DFT-PBEsol gives orthorhombic CoOSeSr (Cmcm, orthorhombic) (cell parameters taken from BaCoOSe) a mean distance to the nearest neighbour of 2.271 Å and a mean distance from the Sr site to its 10 nearest neighbours of 3.098 Å.
DFT-PBEsol predicts that rocksalt SY has a density of states within about 0.2 eV of the Fermi level of 0.442 states/eV per atom, a mean Fermi velocity of 8.956 10⁵ m/s and a melting point of 2542 K. Experimentally, it has a melting point of 2040 °C.
SevenNet-0 (machine-learned potential) gives tetragonal potassium lanthanum zirconium oxide (KLaZr2O6) (P4/mmm, tetragonal) a shear modulus (Hill average) of 77.91 GPa, a Young's modulus (Hill average) of 201.0 GPa, an elastic constant C11 of 283.0 GPa, an elastic constant C12 of 79.21 GPa, an elastic constant C13 of 99.69 GPa and an elastic constant C33 of 316.1 GPa.
SCAN predicts that TiMoRu6 (P-6m2) has a density of states within about 0.2 eV of the Fermi level of 1.207 states/eV per atom.
DFT (LDA) predicts that rhombohedral intermetallic NiAl (R-3m, rhombohedral) has a density of 5.989 g/cm³, a mean distance to the nearest neighbour of 2.457 Å, a lattice constant a of 2.681 Å, a lattice constant c of 11.45 Å and a mean distance from the Al site to its 12 nearest neighbours of 2.569 Å. In experiments on NiAl (Pm-3m), the density is 5.86 g/cm³.
DFT-PBEsol gives orthorhombic CoGeNiSi (Pmc21, orthorhombic) (uniaxial [010] strain of -0.75%) a longest distance from Ni to its first shell of neighbours of 2.741 Å and a mean transverse strain of 0.282 %.
DFT-r2SCAN gives cubic barium osmium aluminum sulfide (Ba2OsAlS6) (Fm-3m, cubic) a density of states within about 0.2 eV of the Fermi level of 0.749 states/eV per atom, a shear modulus (Hill average) of 35.91 GPa, a Young's modulus (Hill average) of 94.21 GPa, an elastic constant C11 of 125.7 GPa, an elastic constant C12 of 62.29 GPa and an elastic constant C44 of 39.05 GPa.
rev-vdW-DF2 predicts that a sheet of WMoS4 (+3% biaxial strain in its plane) has an ionization potential of 5.85 eV.